First-principles data

We ran r2SCAN+rVV10 on La10Sb3Se7 (C2/m, No. 12) and found that its ħω_p is 3.91 eV, its rms band velocity at the Fermi level is 5.93 ×10⁵ m/s, its bulk resistivity × electron mean free path is 19.8 ×10⁻¹⁶ Ω m², its minimum plasma frequency is 3.76 eV, its ħω_p (max) is 4.04 eV and its figure of merit ρλ along the optimal transport axis is 18.4 ×10⁻¹⁶ Ω m².

When AuKCO3 (Ibca, No. 73) is calculated with r²SCAN, the average QTAIM atomic volume of K is 19.1 Å³, the average QTAIM atomic volume of Au is 20.8 Å³, the average QTAIM atomic volume of C is 3.0 Å³ and the average QTAIM atomic volume of O is 14.6 Å³.

When the strontium chromium tantalum oxide Sr2CrTaO6 (I4/m, No. 87) is calculated with r2SCAN+U, the Θ_CW is -127 K.

When Ca3Mg2Ag intermetallic (Cmmm, No. 65) is calculated with r²SCAN, the reflectance at a wavelength of 450 nm is 56 %, the reflectance at a wavelength of 550 nm is 54 %, the reflectance at a wavelength of 633 nm is 64 % and the reflectance at a wavelength of 650 nm is 65 %.

We ran r²SCAN on La6AgIn3 (P21/m) and found that its La 5d projected DOS at the Fermi level (states/eV per La atom) is 1.01, its La 4f projected DOS at the Fermi level (states/eV per La atom) is 0.10, its Ag 4d projected DOS at the Fermi level (states/eV per Ag atom) is 0.091, its In 5s projected DOS at the Fermi level (states/eV per In atom) is 0.027 and its In 5p projected DOS at the Fermi level (states/eV per In atom) is 0.37.

We ran r2SCAN+rVV10 on CuC4N10H10Br2 (P-1, No. 2) and found that its elastic modulus c11 is 32.1 GPa, its elastic modulus c12 is 11.6 GPa, its elastic modulus c13 is 13.4 GPa, its elastic modulus c22 is 34.3 GPa, its elastic modulus c23 is 9.7 GPa and its elastic modulus c33 is 42.1 GPa.

When CoRu3 intermetallic (P-6m2, No. 187) is calculated with r²SCAN, the Co magnetic moment is 1.82 μB.

We ran r²SCAN on the strontium hafnium oxide SrHfO3 (P4/mbm, No. 127) and found that its modulus of rigidity (G) is 106 GPa, its E is 262 GPa, its lateral contraction ratio ν is 0.24, its crystal density is 7.61 g/cm3, its hydrostatic bulk modulus is 163 GPa and its universal anisotropy factor A_U is 0.14. When SrHfO3 (orthorhombic perovskite, Pnma) is measured, the shear modulus is 87.9 GPa (ceramic, 298 K, 91% dense, ultrasonic pulse-echo) and the Young's modulus is 220 GPa (ceramic, 298 K, 91% dense, ultrasonic pulse-echo). When SrHfO3 (perovskite) is measured, the density is 7.74 g/cm³ (from unit-cell volume).

We ran r²SCAN on the rubidium calcium hafnium oxide Rb2CaHf3O8 (R3m, No. 160) and found that its volume is 17.9 A^3/atom.

When the yttrium vanadium tungsten oxide YVW2O8 (P2/c, No. 13) is calculated with r2SCAN+U shifted to the HSE06 gap, the long-wavelength index of refraction is 2.55, the clamped-ion dielectric permittivity ε(∞) is 6.51, the real part of the complex refractive index at 589 nm is 2.43, the long-wavelength birefringence is 0.585, the Δn at 589 nm is 0.218 and the threshold energy for direct absorption of 1 per micrometer is 1.03 eV.

When MgV4O10 (Pmm2) is calculated with r2SCAN+U, the minimum vanadium–oxygen bond distance d_min is 1.58 Å and the minimum magnesium–oxygen bond distance d_min is 2.09 Å.

When CaSc2Ga3 (P4/mmm) is calculated with r²SCAN, the size of the Sc NMR quadrupolar coupling C_Q is 6.48 MHz and the frequency of the uppermost Sc NQR line is 1.39 MHz.